Crystal; Case; Functional; Remark; Nearest-neighbor distance from the molecule's Hf to inhibitor P [angstrom]; Nearest-neighbor distance from the molecule's Hf to inhibitor O [angstrom]; Vertical distance of the precursor's Hf above the undisturbed layer's highest heavy atom [angstrom]; net charge of the adsorbed molecule by Bader charge analysis [e]
non-crystalline HfO₂ with 6.7 surface OH groups per square nanometer; "HfCl4 adsorbed on a full inhibitor layer of butylphosphonic acid (bound by BuPO3H2 + OH* → PC4H10O3* + H2O; 3.3 per nm²), less one molecule per cell,, 1.19 nm² periodic slab model"; r²SCAN+rVV10; one patch of a glass that a learned potential made; 2.88; 2.17; -2.6; -0.11